DFT-PBEsol predicts that Zr2TaTiSi4 (zirconium tantalum titanium silicide) (Pm) (ε_[100] = +3%, uniaxial) has a computed energy band gap of 0.00 eV.